DFT results

[PBE0-D3(BJ)//ωB97X-D3(BJ)] gas-phase dissociative electron attachment e⁻ + NiH(dmamp) → Ni(dmamp)⁻ + H, dmamp: 1-dimethylamino-2-methyl-2-propoxo (remark: not checked against measurements; a ground state's spin is unsure): thermochemical threshold energy at 0 K = 2.42 eV
[r2SCAN+rVV10] hydroxylated m-HfO₂(-111) with 2.3 terminal and 2.3 bridging OH per nm², reaction O-H* + BH3 → O-BH2* + H2 (first ligand exchange), 1.31 nm² supercell: highest occupied level of the slab (before the step, relative to vacuum) = -7.02 eV, lowest unoccupied level of the slab (before the step, relative to vacuum) = -2.18 eV
[RPBE on rescaled r2SCAN geometries] VSi₂ [P6₂22], freestanding NW (wire axis ∥ [2-1-10], D = 0.97 nm), 27 atoms/cell, cell formula V₉Si₁₈, 300 K, I ∥ wire axis (remark: not checked against measurements; partly reconstructed from the ideal cut): ballistic conductance = 3.43 G₀, ballistic conductance per cross-sectional area = 0.348 ×10¹⁵ S/m², ratio to the bulk's ballistic conductance per area = 0.836, ratio to the bulk's conductivity (at the same constant relaxation time) = 0.906, share of the ballistic conductance in the majority spin channel = 48 %
[DD-PBE0 on HSE06 geometries] h-BN, C–Be complex (C_{N}–Be_{B}), at the measured lattice, charge 0, spin 1, about C2v symmetry, nucleus: B with 3 N at 1.44 to 1.45 Å, 3.74 Å from the atom with the most spin, mean of 2 alike (remark: the ground state is unsure): isotropic ¹¹B hyperfine coupling a = 3.47 MHz, axial ¹¹B hyperfine coupling b (A∥ = a + 2b) = 0.97 MHz, quadrupole coupling eQVzz/h of ¹¹B = 3.73 MHz, net spin on the atom (in its Voronoi cell) = 0.008 electrons
[HISS] θ-Al₂O₃, N replacing O (N_{O}), O site, CN = 3 (Al), d_avg = 1.79 Å, M = 0 μB (q = +1), 1 μB (q = 0) (remark: a lower electronic state was found; such values missed their lab check): vertical emission energy if radiative (electron capture at charge +1) = 0.88 eV, vertical photoionization energy (hole release from charge +1) = 6.96 eV
[DD-PBE0 on HSE06 geometries] sinoite (Si₂N₂O), Sc replacing Si (Sc_{Si}), spin-1 center in the +1 charge state, symmetry close to C1: net spin on all the N atoms = 1.89 electrons, net spin on all the O atoms = 0.12 electrons, net spin on all the Sc atoms = -0.01 electrons, net spin on all the Si atoms = 0.00 electrons
[PBEsol on HSE06 geometries] beta-Si₃N₄, Rh interstitial (Rhᵢ), charge +2, spin 1/2, about Ci symmetry, nucleus: Si with 4 N at 1.72 to 1.80 Å, 3.45 Å from the atom with the most spin, mean of 2 alike: net spin on the atom (in its Voronoi cell) = 0.000 electrons
[r2SCAN-D4/SMD//B3LYP-D4] the aqueous cleavage of the Si-O bond of Si(NH2)2(OH)-OSiH3 (a cluster model of silicon oxynitride) by HO2⁻ (keeping its O-O bond), 3 further explicit waters, etchant at 1 mol/L, associative path (remark: this method missed its lab check; probably overstates the barrier, as another protonated group would leave first): Gibbs energy barrier at 25 °C (largest rise from the reactants or any minimum reached first, even off the path) = 62.5 kJ/mol, log10 of the Eyring rate per bond in s⁻¹ (25 °C, 1 mol/L of etchant) = 1.8
[r2SCAN] interstitial O₂ in amorphous In-Ga-O (In:Ga = 1:5), void-adjacent site average (remark: a learned potential made the glass; not checked against measurements, and a related check on crystals missed): effective correlation energy U = 0.31 eV
[PBEsol on HSE06 geometries] monoclinic Ga₂O₃, Fe–Be complex (Fe_{Ga}–Be_{Ga}), charge -1, spin 5/2, on the Ga site with 4 O at a mean 1.84 Å and the Ga site with 6 O at a mean 2.00 Å, about C1 symmetry, nucleus: O with 1 Be at 1.69 Å, 1 Fe at 1.91 Å and 1 Ga at 1.93 Å, 1.91 Å from the atom with the most spin: isotropic ¹⁷O hyperfine coupling a = -11.1 MHz, axial ¹⁷O hyperfine coupling b (A∥ = a + 2b) = -1.98 MHz, quadrupole coupling eQVzz/h of ¹⁷O = 2.76 MHz, net spin on the atom (in its Voronoi cell) = 0.254 electrons
[HSE06] an O vacancy near the interface of SiO2 on relaxed Si0.5Ge0.5(001), 3.1 Å into the amorphous SiO2 from interface 1, at a site bonded to 2 Si (remark: one site in one model; one charge is only metastable; not converged with the cell's size; this method missed its lab check): transition level above valence band of amorphous SiO2 (+2/0) = 2.65 eV, transition level below conduction band of amorphous SiO2 (+2/0) = 4.82 eV
[HSE06//r2SCAN+rVV10] single Ti adatom on monolayer MoS₂ under 3% of biaxial tension (remark: the same calculation in r2SCAN+rVV10 missed its lab check on barriers; the program warned about an electronic state; may depend on the cell and k-mesh; functionals disagree on its spin): hopping diffusion barrier in the easiest direction = 0.400 eV
[HSE06] a-HfO₂ on a-Al₂O₃, O atom (bonded to 3 Al at 1.77 to 1.92 Å; 4.6 Å from the defect's centre; 2.5 Å into the amorphous Al2O3 from the interface) at an O vacancy (charge +2; 0.1 Å into the amorphous Al2O3 from the interface) in a stack (remark: one small model of the interface; includes a wider rearrangement of the stack; atoms move off their sites; a lower structure may be missing): intrinsic-atomic-orbital (IAO) charge of O (ground state) = -0.88 e
[harmonic transition-state theory on RPBE//rev-vdW-DF2] surface step NiCl₂* → NiCl* + Cl* on the Ni termination of δ-Ni₂Si(100) (cell axes b < a < c) covered beforehand with 7.6 CH₃ per nm², surface cell area 1.05 nm² (remark: the surface itself rearranges; the layer rearranges into a higher form than its reference, and a lower one may exist; the saddle has no imaginary mode on a rigid slab; the search may have missed a lower arrangement of the layer): log10 of the backward rate constant in s⁻¹ (300 °C, per site at unit coverages) = 4.8
[HSEsol] monoclinic ZrO2 [P21/c], Sc on Zr's site next to Ta on Zr's site, in its lowest form at each charge (remark: not checked against measurements): relaxation volume (charge +1, Fermi level at the valence band top) = -6.2 Å³, relaxation volume (charge +1, Fermi level at the conduction band bottom) = -5.2 Å³
[r2SCAN] wurtzite AlN [P6₃mc], S–Mg complex (S_{N}–Mg_{Al}), q = 0 (remark: such values missed their lab check): initial-state N 1s binding-energy shift from the perfect crystal (mean over 3 atoms 2.4 Å from the defect's centre) = -0.82 eV, initial-state N 1s binding-energy shift from the perfect crystal (one atom 3.4 Å from the defect's centre) = 0.10 eV, initial-state N 1s binding-energy shift from the perfect crystal (one atom 3.7 Å from the defect's centre) = 0.28 eV